Simulation summary

- VPd2Ge [I4/mmm, tetragonal]: GGA-PBEsol (remark: not the ground state) magnetization M 0.30 μB/atom
- FeCoB2 [Pmc21]: AM05 (remark: doubtful: it includes the strain energy of another functional's geometry) formation energy per atom -0.48 eV per atom
- tetragonal CsSnBr3: PET-OMat-S (machine-learned potential) cell volume per atom 40.6 A^3/atom
- Zr2RuGe2 [P4/mbm, tetragonal], -0.5% axial strain in the [110] direction: r2SCAN meta-GGA cell volume per atom 17.4 A^3/atom
- Cd6Ni2Pt [P-3m1]: MACE-MPA-0 (machine-learned potential) (remark: without LO-TO splitting) top zone-centre optical mode 156 cm-1
- RhNi6Ag [P4/mmm, tetragonal]: r2SCAN meta-GGA calculated Eg 0.00 eV
- LaPtGe2Si [I4mm, tetragonal]: rev-vdW-DF2 cell volume per atom 20.2 A^3/atom
- Hf6CdBi2 [P-62m, hexagonal]: GGA-PBEsol (remark: without LO-TO splitting) top zone-centre optical mode 214 cm-1
- MgPb4Zn2Te7 [Imm2]: r2SCAN meta-GGA cell volume per atom 39.1 A^3/atom
- Zr4C2PSe [P-6m2, hexagonal]: GGA-PBEsol cell volume per atom 15.7 A^3/atom
- Hg3MgSTe3 [R3m, rhombohedral]: GGA-PBEsol bulk modulus 42 GPa
- gamma-H4NI: PET-OMAD-S+D3(BJ) (machine-learned potential) shear modulus (VRH average) 8.83 GPa, Young's modulus (Voigt–Reuss–Hill average) 20.80 GPa, elastic constant C11 24.65 GPa, elastic constant C12 2.91 GPa, elastic constant C13 6.45 GPa, elastic constant C33 16.50 GPa